DFT results

crystal, space group, system, method, remark, result
Y3Zn2Ga, P4/mmm, -, r²SCAN+D3(BJ), -, DOS near E_F (about ±0.4 eV) 0.680 states/eV per atom
Ca4Mg(0 0 1) slab, P-421c, 15.4 Å film, MVS, -, workfunction 2.77 eV
Ag2HgGeS3Te, Cm, "substitutional phosphorus on the tellurium site (P_Te), 1 in 4", MS1, doubtful: it includes the strain energy of another functional's geometry, energy of substitution 0.83 eV
IrSn2, Fm-3m, "Co substituting for Ir, 1 in 8", mBEEF, -, DOS near E_F (about ±0.4 eV) 0.440 states/eV per atom
ordered Mg0.5Zn1.5SnO4, C2/m, "neutral zinc vacancy defect (Vac_Zn) (6-fold site), 28-atom cell", DFT (r2SCAN), -, net spin magnetic moment per cell 2 Bohr magnetons; largest single-site spin moment (m_max) 0.239 Bohr magnetons
YbNi2AsP, Fmm2, -, MS2, -, DOS near E_F (about ±0.4 eV) 0.526 states/eV per atom
Fe3GaSi2, P6/mmm, "substitutional cobalt on the iron site (Co_Fe), 16.7% Co", WC, -, DOS near E_F (about ±0.4 eV) 0.661 states/eV per atom; spin polarization near the Fermi level -54.11 %; net spin magnetic moment per cell 6.938 Bohr magnetons; largest single-site spin moment (m_max) 1.454 Bohr magnetons
Ba3Sn2O7, Cmmm, "Cl substituting for O (site 4 of 4), 1 in 14", DFT (r2SCAN), -, energy of substitution 0.90 eV
WPt9In2, P4/mmm, "substitutional zinc on the platinum site (Zn_Pt) (site 1 of 4), 5.56% Zn", DFT (r2SCAN), -, DOS near E_F (about ±0.4 eV) 0.490 states/eV per atom
AuBi(0 0 1) slab, Fddd, 11.6 Å film, hybrid DFT (HSE06), -, workfunction 4.55 eV
Nb3WVC5, R3m, "neutral carbon vacancy defect (Va_C) (site 5 of 5), 40-atom cell", DFT (r2SCAN), -, DOS near E_F (about ±0.4 eV) 0.430 states/eV per atom
ZrTa4C3, P63/mmc, "substitutional hafnium on the zirconium site (Hf_Zr), 16.7% Hf", r²SCAN-L, -, DOS near E_F (about ±0.4 eV) 0.502 states/eV per atom